{"formula": "KYP2S6", "sg": "P-1", "xc": "r²SCAN", "electron effective mass along a direction 6° from [01−1] [m_0]": 0.85, "electron effective mass along a direction 8° from [011] [m_0]": 1.6, "electron effective mass m* along a direction tilted 3° from the reciprocal axis a* [m_0]": 3.1}
{"formula": "LaYCoCu", "sg": "Amm2", "xc": "r²SCAN", "n(Co 3d) per atom summed over filled states": 7.8, "barycentre of the filled part of the Co 3d band referenced to the Fermi energy [eV]": -1.79, "n(Cu 3d) per atom summed over filled states": 9.7, "barycentre of the filled part of the Cu 3d band referenced to the Fermi energy [eV]": -3.32}